Computed values

| Compound | Case | Theory | Remark | Initial-state Zn 1s binding-energy shift (relative to its element's mean in the defect-free film) [eV] | Initial-state Zn 1s binding-energy shift (relative to the same atom without the defect) [eV] |
|---|---|---|---|---|---|
| amorphous Ga-Zn oxide (Ga:Zn = 2:1) | Zn atom (bonded to 4 O; 3.98 Å from the defect) at interstitial H (charge -1; as a hydroxyl; nearest metals Ga at 2.4 Å, Zn at 2.5 Å, Ga at 2.7 Å, Zn at 2.8 Å and Ga at 2.9 Å) | r2SCAN | not checked against measurements; a learned potential made the glass; metals trap two of the electrons; includes a lasting rearrangement of the glass; without the cell's charged background, about 0.2 eV higher per unit of positive charge; with the core hole its sign may differ | -0.08 | -0.08 |
| non-crystalline In–Ga–Zn oxide with [In]:[Ga]:[Zn] = 1:1:2 | Zn atom (with a share of the trapped electrons; neighbours O at 2.03 and 2.06 Å; H at 1.72 Å; nearest metal Zn at 2.42 Å; 1.52 Å from the defect) at an O vacancy with one H 2.4 Å away (charge -1; as H on metal; the missing O was bonded to 1 In, 1 Ga and 2 Zn; the metals nearest to the vacant site are Zn at 1.5 Å, Zn at 1.6 Å, In at 2.0 Å, Ga at 3.0 Å and Ga at 3.6 Å) | r2SCAN | not checked against measurements; a learned potential made the glass; it may ionize in a larger cell; metals trap two of the electrons, and in HSE06 such forms are almost never as stable as charge +1; includes a lasting rearrangement of the glass; without the cell's charged background, about 0.2 eV higher per unit of positive charge; with the core hole its sign may differ | 0.98 | 0.91 |
| non-crystalline In–Ga–Zn oxide with [In]:[Ga]:[Zn] = 2:1:2 | Zn atom (bonded to 5 O; 3.54 Å from the defect) at interstitial H (charge +1; as a hydroxyl; nearest metals Zn at 2.4 Å, In at 2.7 Å, In at 2.7 Å, In at 2.8 Å and Zn at 2.9 Å) | r2SCAN | not checked against measurements; a learned potential made the glass; without the cell's charged background, about 0.2 eV higher per unit of positive charge; with the core hole its sign may differ | -0.10 | -0.01 |
| amorphous InGaZnO4 (cooled at 3 K/ps) | Zn atom (bonded to 4 O; 3.04 Å from the defect) at interstitial H (charge +1; as a hydroxyl; nearest metals Ga at 2.4 Å, Zn at 2.5 Å, In at 2.9 Å, Zn at 3.0 Å and Ga at 3.3 Å) | r2SCAN | not checked against measurements; a learned potential made the glass; without the cell's charged background, about 0.2 eV higher per unit of positive charge; with the core hole its sign may differ | -0.35 | -0.10 |
| amorphous In-Zn oxide (In:Zn = 1:3) | Zn atom (with a share of the trapped electrons; neighbours O at 1.92, 1.99 and 2.13 Å; nearest metal Zn at 2.39 Å; 1.83 Å from the defect) at an O vacancy with one H 3.9 Å away (charge -1; as H on metal; the missing O was bonded to 1 In and 3 Zn; the metals nearest to the vacant site are Zn at 1.5 Å, Zn at 1.7 Å, Zn at 1.8 Å, Zn at 2.6 Å and Zn at 2.9 Å) | r2SCAN | not checked against measurements; a learned potential made the glass; metals trap two of the electrons, and in HSE06 such forms are almost never as stable as charge +1; without the cell's charged background, about 0.2 eV higher per unit of positive charge; with the core hole its sign may differ | 0.77 | 0.88 |
| non-crystalline In–Ga–Zn oxide with [In]:[Ga]:[Zn] = 5:1:6 | Zn atom (bonded to 4 O; 2.53 Å from the defect) at interstitial H (charge +1; as a hydroxyl; nearest metals In at 2.4 Å, Zn at 2.5 Å, In at 2.6 Å, In at 2.7 Å and In at 3.0 Å) | r2SCAN | not checked against measurements; a learned potential made the glass; without the cell's charged background, about 0.2 eV higher per unit of positive charge; with the core hole its sign may differ | -0.05 | 0.08 |
| Ga-Zn-O in the amorphous phase (Ga:Zn at. ratio 1:2) | Zn atom (bonded to 4 O and 1 H; to 4 O without the defect; 1.82 Å from the defect) at an O vacancy holding one H (charge -1; as H on metal; the missing O was bonded to 4 Zn; nearest metals Zn at 1.8 Å, Zn at 1.8 Å, Zn at 2.0 Å, Zn at 2.2 Å and Ga at 3.1 Å) | r2SCAN | not checked against measurements; a learned potential made the glass; it may ionize in a larger cell; metals trap two of the electrons, and in HSE06 such forms are almost never as stable as charge +1; without the cell's charged background, about 0.2 eV higher per unit of positive charge; with the core hole its sign may differ | 0.27 | -0.16 |
| Ga-Zn-O in the amorphous phase (Ga:Zn at. ratio 1:5) | Zn atom (bonded to 4 O; 3.72 Å from the defect) at an O vacancy holding two H (charge 0; as two H on metals; the missing O was bonded to 4 Zn; nearest metals Zn at 1.6 Å, Zn at 2.1 Å, Zn at 2.1 Å, Zn at 2.7 Å and Zn at 3.5 Å) | r2SCAN | not checked against measurements; a learned potential made the glass; includes a lasting rearrangement of the glass; with the core hole its sign may differ | 0.40 | 0.11 |
| In-Zn-O in the amorphous phase (In:Zn at. ratio 1:2) | Zn atom (neighbours O at 1.92, 1.94, 2.01 and 2.11 Å; nearest metal Zn at 2.67 Å; 2.46 Å from the defect) at an O vacancy (charge +2; the missing O was bonded to 5 Zn; nearest metals Zn at 2.0 Å, Zn at 2.1 Å, Zn at 2.1 Å, Zn at 2.5 Å and Zn at 2.5 Å) | r2SCAN | not checked against measurements; a learned potential made the glass; includes a lasting rearrangement of the glass; without the cell's charged background, about 0.2 eV higher per unit of positive charge; with the core hole its sign may differ | -0.15 | -0.91 |
| non-crystalline In–Ga–Zn oxide with [In]:[Ga]:[Zn] = 1:2:1 | Zn atom (bonded to 4 O; to 5 O without the defect; 1.99 Å from the defect) at an O vacancy with two H 2.2 and 4.7 Å away (charge +2; as one H on metal and a hydroxyl; the missing O was bonded to 2 In, 1 Ga and 1 Zn; the metals nearest to the vacant site are Zn at 2.0 Å, Ga at 2.1 Å, In at 2.5 Å, In at 2.9 Å and Ga at 3.2 Å) | r2SCAN | not checked against measurements; a learned potential made the glass; without the cell's charged background, about 0.2 eV higher per unit of positive charge; with the core hole its sign may differ | 0.02 | -0.18 |
| In-Zn-O in the amorphous phase (In:Zn at. ratio 1:1) | Zn atom (bonded to 4 O; 3.29 Å from the defect) (the lower in shift of 2 such) at an O vacancy with one H 2.0 Å away (charge -1; as H on metal; the missing O was bonded to 1 In and 3 Zn; the metals nearest to the vacant site are In at 1.6 Å, Zn at 1.9 Å, Zn at 2.1 Å, Zn at 2.6 Å and Zn at 3.3 Å) | r2SCAN | not checked against measurements; a learned potential made the glass; it may ionize in a larger cell; metals trap two of the electrons, and in HSE06 such forms are almost never as stable as charge +1; without the cell's charged background, about 0.2 eV higher per unit of positive charge; with the core hole its sign may differ | -0.01 | -0.01 |
| non-crystalline In–Ga–Zn oxide with [In]:[Ga]:[Zn] = 2:3:1 | Zn atom (with a share of the trapped electrons; neighbours O at 2.04, 2.05 and 2.29 Å; nearest metal Ga at 2.54 Å; 1.56 Å from the defect) at an O vacancy with one H 2.5 Å away (charge -1; as H on metal; the missing O was bonded to 2 Ga and 1 Zn; the metals nearest to the vacant site are Ga at 1.4 Å, Zn at 1.6 Å, Ga at 2.9 Å, Ga at 3.4 Å and Zn at 3.4 Å) | r2SCAN | not checked against measurements; a learned potential made the glass; metals trap two of the electrons, and in HSE06 such forms are almost never as stable as charge +1; without the cell's charged background, about 0.2 eV higher per unit of positive charge; with the core hole its sign may differ | 0.54 | 0.46 |